{"compound": "gas-phase abstraction Cu(dmap)2 + CH3 → Cu(CH3N(CH3)CHCH(CH3)O)(dmap) + CH4", "system": "dmap: 1-dimethylamino-2-propoxide", "method": "PBE0-D3(BJ)//ωB97X-D3(BJ)", "remark": "the same calculation in ωB97M-V missed its lab check on transition metals' reaction enthalpies", "reaction enthalpy at 298 K [kJ/mol]": -88.1}
{"compound": "gas-phase protolysis Si(CH3)3(N(CH3)2) + CH3C(O)OH → Si(CH3)3(OC(CH3)(O)) + HN(CH3)2", "method": "PBE0-D3(BJ)//ωB97X-D3(BJ)", "reaction enthalpy at 298 K [kJ/mol]": -46.2}
{"compound": "gas-phase oxidative addition CuCp + SiH2Cl2 → CuH(SiHCl2)Cp", "method": "r2SCAN-D4//ωB97X-D3(BJ)", "remark": "the same calculation in ωB97M-V missed its lab check on transition metals' reaction enthalpies; a species has a lower, rearranged form; a species is a high-lying triplet, not what would really form", "reaction enthalpy at 298 K [kJ/mol]": 70.8}
{"compound": "gas-phase oxidative addition IrCp(CO) + HBr → IrHCpBr(CO)", "method": "CCSD(T)//ωB97X-D3(BJ)", "remark": "the same calculation in ωB97M-V missed its lab check on transition metals' reaction enthalpies; strong spin-orbit coupling is left out", "reaction enthalpy at 298 K [kJ/mol]": -273.6}